Simulation summary

Compound & Space group & Case & Theory & Remark & ΔHf [eV/atom] \\
\hline
Ti₃ZrBi₂P₂ & P-3m1, trigonal & P3m1 atomic arrangement with 4% mixed pairs & PET-OMat-S (machine-learned potential) & doubtful: a label or description may not fit the structure that was computed & -0.79 \\